Computed values

1. thermal ALD of Rh on Rh(111) from [RhCl(PF3)2]2, then AlH3(N(CH3)3), doses: 10 Pa for 2 s then 100 Pa for 10 s, with 5 s purges: a mean-field microkinetic model on RPBE//rev-vdW-DF2 (worse than guessing on published processes) (remark: this model missed its lab check; saturation is unsure, as dense layers rebuild the surface; unlimited, CVD-like growth from an endless supply of gas, off the film's composition, with solid C favoured; the co-reactant alone keeps depositing its own metal) net growth per cycle of rhodium at a deposition temperature of 300 °C 78 atoms/nm², net growth per cycle of rhodium at a deposition temperature of 400 °C 72 atoms/nm²